Q: What does Boltzmann equation in the hybrid HSE06 give for Pt2TiO6 (Pbcn)?
A: The HSE06 BTE fraction of phonon thermal conductivity arising from intermode tunneling at 300 K is 1.83 %, the highest-to-lowest directional ratio of lattice thermal conductivity κ<sub>l</sub> at 300 K obtained by solving the BTE with HSE06 is 2.09, the phonon thermal conductivity κ<sub>ph</sub> in the direction where it is lowest, from the Boltzmann equation with HSE06 at 300 K is 13.56 W/(m K), the average phonon linewidth-to-frequency ratio at 300 K from the Boltzmann transport equation with HSE06 is 1.04 % and the directionally averaged HSE06 κ<sub>L</sub> at 300 K is 21.4 W/(m K).

Q: What does r2SCAN+U give for Ba<sub>2</sub>NiO<sub>6</sub>Te (P-3m1)?
A: The crystallographic density D<sub>x</sub> is 6.71 g/cc and the decomposition energy (negative if stable) is -39 meV per atom.